DFT results

Task: estimate the r²SCAN result for cubic zinc telluride.
Answer: heat of formation -0.57 eV/atom
In the lab, ZnTe (F-43m) shows a formation enthalpy of -120 kJ/mol, or -0.624 eV/atom (zincblende (B3), 298 K).

Task: estimate the r²SCAN result for Ti₄CdC₃ (titanium cadmium carbide) (No. 194).
Answer: heat of formation -0.83 eV/atom

Task: estimate the r²SCAN result for YHf₂N₃ (yttrium hafnium nitride) (No. 164).
Answer: heat of formation -1.96 eV/atom

Q: What does r2SCAN+rVV10 give for CoMoC₂O₄N₂H₈ (No. 14)?
A: The heat of formation is -0.79 eV/atom.